First-principles data

[PBEsol on rescaled r2SCAN geometries] Ir (space group Fm-3m), interstitial S, most stable site, S next to 6 Ir, S taken from S2 gas (remark: not checked against measurements; the small cell strains the interstitial, raising its energy): heat of solution without zero-point correction = 4.21 eV, solution energy including r2SCAN zero-point energy = 4.28 eV
[PBEsol on r2SCAN+rVV10 geometries] rutile TiO2, (110) film at +0.5% biaxial strain, space group Imma, the ideal rutile cell's axes a ≤ b (remark: this method missed its lab check; its symmetry isn't settled): optical dielectric constant along the a axis = 7.33, relative permittivity at optical frequencies for E ∥ b = 7.33, high-frequency relative permittivity parallel to the c axis = 8.81
[PBEsol (partly with r2SCAN force constants) + T-matrix and Boltzmann transport] AlSb (space group F-43m), Si on Al's site, charge +1, no free-carrier scattering, 1e20 defects/cm³ (remark: the same calculation in r2SCAN missed its lab check on dopants that give free carriers; the defect's scattering is probably a little low): mean phonon-defect scattering rate at 0.5 THz (force-constant perturbation only) = 0.0059 ns⁻¹, mean phonon-defect scattering rate at 1 THz (force-constant perturbation only) = 0.16 ns⁻¹, mean phonon-defect scattering rate at 1.5 THz (force-constant perturbation only) = 5.9 ns⁻¹, mean phonon-defect scattering rate at 2 THz (force-constant perturbation only) = 23 ns⁻¹, mean phonon-defect scattering rate at 3 THz (force-constant perturbation only) = 18 ns⁻¹
[HSE06 hybrid DFT] P21/c Hf0.25Zr0.75O2 with 6.25% of the cations replaced by Ba, charge-balanced by O vacancies at 3.12% site concentration, zero external stress, random alloy modelled by one Zr23Hf7Ba2O62 SQS (remark: not checked against measurements): ⟨ε∞⟩ = 4.41
[r2SCAN meta-GGA] amorphous In-Ga-Zn-O (In:Ga:Zn = 1:2:1), O atom (bonded to 3 Ga and 1 Zn at 1.84 to 2.31 Å), pristine structure from quench run 1 (remark: such values missed their lab check; a learned potential made the glass): C_Q(¹⁷O) = -3.34 MHz, quadrupolar asymmetry = 0.81
[r2SCAN-D4/SMD//B3LYP-D4] the aqueous cleavage of the Si-Si bond of SiH3-SiH3 (a cluster model of silicon) by F⁻ with NH4⁺, 3 further explicit waters, etchant at 1 mol/L, its parts already together, associative path (remark: this method missed its lab check): ΔGPC relative to isolated reactants (T = 25 °C) = -28.9 kJ/mol
[detailed balance with unit sticking on optB88-vdW//rev-vdW-DF2] Al(C2H5)2Cp adsorbed on Al-terminated Al3Ti(110) (remark: the same calculation in rev-vdW-DF2 missed its lab check on binding energies): log10 of the desorption rate constant in s⁻¹ at 200 °C = 7.3, log10 of the desorption rate constant in s⁻¹ at 300 °C = 9.2, log10 of the desorption rate constant in s⁻¹ at 400 °C = 10.5
[optB88-vdW//rev-vdW-DF2] CH3N(CH3)CH2CHN(CH3)CH3 adsorbed on Si-terminated NiSi2(111) (remark: the same calculation in rev-vdW-DF2 missed its lab check): formation energy referenced to gas-phase CH4, NH3 and H2 = 4.61 eV
[RPBE//rev-vdW-DF2] CCN/TaSi2(10-12) (Si-terminated) (remark: the same calculation in rev-vdW-DF2 missed its lab check; the surface itself rearranges): formation energy referenced to gas-phase CH4, NH3 and H2 = 4.10 eV
[ωB97M-V//ωB97X-D3(BJ)] gas-phase dissociation GaMe2(NH2)⁺ → GaMe2⁺ + NH2 (remark: not checked against measurements): dissociation energy at 0 K = 1.28 eV
[harmonic transition-state theory on r2SCAN+rVV10//rev-vdW-DF2] reaction MoH2Cp2* + O* → MoH2(cyclo[CCHCHCHCH])(Cp)* + OH* on Mo(110) (remark: the same calculation in rev-vdW-DF2 missed its lab check on barriers): log10 of the reverse reaction rate per site in s⁻¹ at unit coverages and 300 °C = -0.1
[r2SCAN with semicore states] amorphous InGaZnO4 (cooled at 3 K/ps), Ga atom (bonded to 4 O at 1.79 to 1.89 Å), defect-free, quenched sample 5 (remark: such values missed their lab check; a learned potential made the glass): C_Q(⁷¹Ga) = -21.9 MHz
[one-shot HSE06 on r2SCAN+rVV10 orbitals and geometries] free-standing Hf0.5Zr0.5O2 slab (parent phase: monoclinic P21/c, orientation: (010), cation layers: 12), plane-by-plane Hf/Zr ordering, uncovered surfaces (remark: not checked against measurements; the k-mesh can miss a band edge): electron affinity (E_vac − bulk EC), higher-E_vac face = 3.46 eV, χ (bulk CBM, lower-E_vac side) = 3.38 eV
[LAK on r2SCAN geometries] amorphous Ga2O3, Ga atom (bonded to 5 O at 1.88 to 2.01 Å) (the 2nd highest in coupling of 3 such), defect-free, quenched sample 3 (remark: such values missed their lab check; a learned potential made the glass): C_Q(⁷¹Ga) = 15.9 MHz
[ωB97M-V/SMD//B3LYP-D4] the aqueous cleavage of the Si-O bond of Si(OSiH3)(OH)2-OSiH3 (a cluster model of SiO2) by HCl, 3 further explicit waters, etchant at 1 mol/L, its parts already together, associative path (remark: this method missed its lab check): free energy of activation ΔG_act (25 °C, max. rise from reactants or any prior minimum) = 85.6 kJ/mol, decadic logarithm of the Eyring–Polanyi rate per bond in s⁻¹ at 25 °C with the pre-formed etchant complex at 1 mol dm⁻³ = -2.2
[DFT (PBEsol)] Ag at the Σ13 (431)[-111] symmetric tilt grain boundary in fcc Cu, one solute atom per 0.98 nm² (remark: the same calculation in r2SCAN missed its lab check): impurity segregation energy from substitutional solution in bulk copper, energetically most favourable site (negative if bound) = -0.61 eV
[r2SCAN+rVV10] initially bare AlN(10-10), after adsorbing 6.5 Cl per nm², 0.93 nm² cell (remark: a rebuilt layer, which a real surface needn't reach): highest occupied energy level in the top half of the slab with respect to vacuum = -6.78 eV, conduction band minimum of the slab's upper half relative to vacuum = -4.28 eV
[PBE0-D3(BJ)] gas-phase reaction Ir(acac)3 → Ir(acac)2 + acac, acac: acetylacetonato (remark: not checked against measurements): bond dissociation enthalpy, ΔH_298 = 304.3 kJ/mol, entropy of reaction at 298 K and 1 bar = 233 J/(mol K)
[HSE06 on r2SCAN geometries] amorphous Ga-Zn oxide (Ga:Zn = 1:2), H atom (neighbours Ga at 1.69 Å (which has 3 O), Zn at 1.75 Å (3 O); nearest O at 2.65 and 2.75 Å) at an O vacancy holding one H (charge 0; as H on metal; the missing O was bonded to 1 Ga and 2 Zn; nearest metals Ga at 1.8 Å, Zn at 1.9 Å, Zn at 2.1 Å, Zn at 3.0 Å and Ga at 3.4 Å) (remark: not checked against measurements; a learned potential made the glass; this form is never the stable one in HSE06): isotropic part of the ¹H hyperfine tensor = -0.3 MHz, principal value of A(¹H) with the smallest magnitude = -0.9 MHz, principal ¹H hyperfine coupling constant of intermediate magnitude = -1.3 MHz, A_max(¹H) (hyperfine principal value of largest magnitude) = 1.4 MHz
[r2SCAN meta-GGA] an extra Ru atom in hydrogenated amorphous silicon carbonitride (SiCN:H) with 39% H, charge 0, mean over cells (remark: the glass is a bond-switching model): Q_Bader(Ru) at the initial minimum of the migration path = -0.34 e, initial-state total magnetic moment for migration = 0 μ_B, nearest-neighbor distance of Ru in the initial state of migration = 1.60 Å, network deformation energy of the glass in the initial configuration of the diffusion hop = 5.67 eV
[PBE0-D3(BJ)/SMD//B3LYP-D4] H3PO4-assisted hydrolysis of the Si–N bond in the silicon nitride cluster model Si(OH)3-NH2 in aqueous solution, 3 extra explicit H2O, [etchant] = 1 M, associative pathway (remark: this method missed its lab check; ωB97M-V's Si-N barriers are far below those from measured etch rates): maximum Gibbs energy rise from the reactants or any on- or off-path minimum to a later transition state at 25 °C = 47.0 kJ/mol, log10 of the pseudo-first-order Eyring rate constant per bond in s⁻¹ at 25 °C and 1 mol/L etchant = 4.6
[transition-state theory with Eckart tunneling on PBE0-D3(BJ)//ωB97X-D3(BJ)] vapor-phase conversion of WO2Cl2 and CH3 into WO2Cl and CH3Cl by an abstraction mechanism (remark: not checked against measurements; strong spin-orbit coupling is left out): base-10 logarithm of the limiting high-pressure rate constant k∞ in cm³ molecule⁻¹ s⁻¹ at 100 °C = -21.4, base-10 logarithm of the limiting high-pressure rate constant k∞ in cm³ molecule⁻¹ s⁻¹ at 200 °C = -18.8, base-10 logarithm of the limiting high-pressure rate constant k∞ in cm³ molecule⁻¹ s⁻¹ at 300 °C = -17.4, base-10 logarithm of the limiting high-pressure rate constant k∞ in cm³ molecule⁻¹ s⁻¹ at 400 °C = -16.6
[r2SCAN+rVV10] single Au adatom on Au(111) under 1.5% biaxial tensile strain: d_min(adatom–Au) at the saddle point of the lowest-energy hopping path = 2.63 Å, saddle-point height over the outermost atom of the clean surface, lowest-energy hopping path = 1.93 Å, net Bader charge at the saddle point of the lowest-energy hopping path = -0.09 e, abs(μ_spin) on the adatom (Hirshfeld, easiest-hop saddle) = 0.00 μ_B
[B2GP-PLYP-D3(BJ)//ωB97X-D3(BJ)] gaseous RhI3⁻, quartet, anion of: rhodium triiodide (remark: a ground state's spin is unsure): doublet–quartet electronic energy gap (ED − EQ) = -0.02 eV